Formula & Symmetry & Functional & Real part of the dielectric constant at a wavelength of 633 nm & Imaginary part of the dielectric function at 633 nm \\
\hline
tetragonal ZnGa$_5$Bi & P4/mmm & DFT (r2SCAN) & -45 & 23 \\
ScCuGe & P-62m & DFT (r2SCAN) & 7.5 & 20 \\
trigonal NiAgBi$_2$ & P-3m1 & DFT (r2SCAN) & -8.6 & 24 \\
La2MgRh3Sn4 & P-4m2 & DFT (r2SCAN) & -0.86 & 12 \\